According to r2SCAN+rVV10, amorphous Sn67Si25W8 oxide (remark: a learned potential made the glass) has a harmonic heat capacity (100 K) of 0.167 J/(g K), a harmonic heat capacity (150 K) of 0.249 J/(g K), a harmonic heat capacity (200 K) of 0.314 J/(g K), a harmonic heat capacity (250 K) of 0.365 J/(g K), a harmonic heat capacity (300 K) of 0.404 J/(g K) and a harmonic heat capacity (400 K) of 0.458 J/(g K).
At the r2SCAN+rVV10 level, Ge31Se63Te6 glass (remark: a learned potential made the glass) shows a harmonic heat capacity (100 K) of 0.210 J/(g K), a harmonic heat capacity (150 K) of 0.254 J/(g K), a harmonic heat capacity (200 K) of 0.275 J/(g K), a harmonic heat capacity (250 K) of 0.287 J/(g K), a harmonic heat capacity (300 K) of 0.294 J/(g K) and a harmonic heat capacity (400 K) of 0.302 J/(g K).
At the r2SCAN+rVV10 level, Ge23S24Sb11Se42 glass (remark: a learned potential made the glass) shows a harmonic heat capacity (500 K) of 0.342 J/(g K) and a harmonic heat capacity (600 K) of 0.345 J/(g K).
At the r2SCAN+rVV10 level, Si0.6Al0.4O1.8 glass (remark: a learned potential made the glass) shows a harmonic heat capacity (500 K) of 0.986 J/(g K) and a harmonic heat capacity (600 K) of 1.05 J/(g K).